Simulation summary

At the DFT-PBE level, the (001) surface of B20 PtAl (P213) (7.4 Å film) shows a D(E) averaged from about 0.2 eV below to about 0.2 eV above E_F of 0.354 states/eV per atom.
At the revPBE level, the FeCo4(110) surface (I4/mmm) (5.2 Å film) shows a D(E) averaged from about 0.2 eV below to about 0.2 eV above E_F of 1.171 states/eV per atom, a spin polarization near the Fermi level of -74.03 % and a maximum local spin moment of 2.942 Bohr magnetons.
At the DFT-PBEsol level, the MnCoNi2(110) surface (Pmmm) (6.1 Å film) (remark: not the ground state; doubtful) shows a D(E) averaged from about 0.2 eV below to about 0.2 eV above E_F of 1.152 states/eV per atom, a spin polarization near the Fermi level of -43.73 % and a maximum local spin moment of 3.418 Bohr magnetons.
According to DFT-PBEsol, the SnSi4C3Ge2(11-20) surface (P3m1) (5.2 Å film) has a D(E) averaged from about 0.2 eV below to about 0.2 eV above E_F of 0.280 states/eV per atom.
At the DFT-PBE level, the Hf2NbN3(001) surface (Immm) (19.0 Å film) shows a D(E) averaged from about 0.2 eV below to about 0.2 eV above E_F of 0.412 states/eV per atom.
According to DFT-PBEsol, the (100) surface of TiNiGe2 (Pmn21) (5.8 Å film) has a D(E) averaged from about 0.2 eV below to about 0.2 eV above E_F of 0.787 states/eV per atom.
According to DFT-PBEsol, the NbW(100) surface (Cmmm) (9.6 Å film) has a D(E) averaged from about 0.2 eV below to about 0.2 eV above E_F of 1.244 states/eV per atom.
At the optB88-vdW level, the PdNiGe2(100) surface (Pmn21) (14.3 Å film) shows a D(E) averaged from about 0.2 eV below to about 0.2 eV above E_F of 0.421 states/eV per atom.
According to DFT (LDA), the (001) surface of Hf3Zr2 (C2/m) (21.7 Å film) has a D(E) averaged from about 0.2 eV below to about 0.2 eV above E_F of 1.180 states/eV per atom.
According to optB86b-vdW, K2Au3 (Immm) has a D(E) averaged from about 0.2 eV below to about 0.2 eV above E_F of 0.209 states/eV per atom.
At the DFT-r2SCAN level, HfMoN2 (P-6m2) shows a D(E) averaged from about 0.2 eV below to about 0.2 eV above E_F of 0.404 states/eV per atom and an average band velocity magnitude at E_F of 4.588 10⁵ m/s.
At the DFT-PBEsol level, the MnFe2Co(110) surface (P4mm) (3.9 Å film) shows a D(E) averaged from about 0.2 eV below to about 0.2 eV above E_F of 1.220 states/eV per atom, a spin polarization near the Fermi level of -39.72 % and a maximum local spin moment of 3.369 Bohr magnetons.